Computed values

## decomposition of surface-bound CH3CH2I to surface-bound CH2CH2I and H on Ir(111) with 7.8 coadsorbed Cl atoms per nm², surface cell area 1.03 nm²
r2SCAN+rVV10//rev-vdW-DF2 results
remark: the same calculation in rev-vdW-DF2 missed its lab check on clean surfaces' barriers; the barrier may be too high, as the path starts above the reactants' lowest state; the layer rearranges into a higher form than its reference, and a lower one may exist; the search may have missed a lower arrangement of the layer
activation barrier from the adsorbed reactant: 1.29 eV
reverse activation barrier from the separately adsorbed products: 0.18 eV
energy of the transition state relative to the gas-phase reactant: 0.69 eV
energy of the transition state less that on the clean surface, both relative to the gas: 1.88 eV

## the reaction MoH* → Mo* + H* on Mo/Si-terminated tetragonal MoSi2(110)
optB88-vdW//rev-vdW-DF2 results
remark: the same calculation in rev-vdW-DF2 missed its lab check
activation barrier from the adsorbed reactant: 0.33 eV

## reaction Ru(cymene)(chd)* → Ru(chd)* + cymene* on Ru(10-15) precovered with 5.9 NH per nm², 1.69 nm² cell, chd: 1,3-cyclohexadiene, cymene: p-cymene
r2SCAN+rVV10//rev-vdW-DF2 results
remark: the same calculation in rev-vdW-DF2 missed its lab check on clean surfaces' barriers; the layer rearranges into a higher form than its reference, and a lower one may exist; an adsorbate's ring lies on the surface, and has nearly left its metal; an adsorbed state may be short-lived; the barrier may be far too high, as the path may not begin at the reactant's lowest pose; the search may have missed a lower arrangement of the layer
activation barrier from the adsorbed reactant: 1.24 eV

## *CH3CH(CH3)NCHCH → *CH3CH(CH3)N + *C2H2 on the Al-terminated (10-11) facet of Ni2Al3
RPBE//rev-vdW-DF2 results
activation barrier from the adsorbed reactant: 1.57 eV

## the reaction SiH3N(CH3)2* → N(CH3)2* + SiH3* on Si-terminated C54-TiSi2(111) precovered with 17.6 Ti per nm², 1.36 nm² cell
rev-vdW-DF2 results
remark: this method missed its lab check on clean surfaces' barriers; the program warned about an electronic state; an adsorbed state may be short-lived; it may split as it lands
activation barrier from the adsorbed reactant: 0.18 eV

## surface reaction Hf(HCl)(NH)Cl2_ads → Hf(NH)Cl2_ads + HCl_ads at the Hf/N-terminated (100) surface of HfN
optB88-vdW//rev-vdW-DF2 results
remark: the same calculation in rev-vdW-DF2 missed its lab check; freeing the products takes more than this barrier; a reactant or product has no intact minimum; further bonds break past the saddle
activation barrier from the adsorbed reactant: 0.12 eV

## the reaction Rh(acac)(cod)* → Rh(cod)* + acac* on Rh(111) precovered with 4.5 C2H5 per nm², 1.57 nm² cell, acac: acetylacetonate, cod: 1,5-cyclooctadiene
rev-vdW-DF2 results
remark: this method missed its lab check on clean surfaces' barriers; the barrier may be too high, as the path starts above the reactants' lowest state
activation barrier from the adsorbed reactant: 1.41 eV
energy of the transition state relative to the gas-phase reactant: 0.63 eV

## SiF4(ads) → SiF3(ads) + F(ads) on Si-terminated Mo3Si(110) at an F precoverage of 14.8 nm⁻², surface cell area 1.35 nm²
RPBE//rev-vdW-DF2 results
remark: the surface itself rearranges; the layer rearranges into a lower form than its reference; the layer has a lower arrangement that the search missed; the barrier may be too high, as the path starts above the reactants' lowest state; counts from the reactant's rearranged layer; the top may be too high, as its layer is in a higher form than the reactant's; may include a further rebuilding of the surface
activation barrier from the adsorbed reactant: 3.57 eV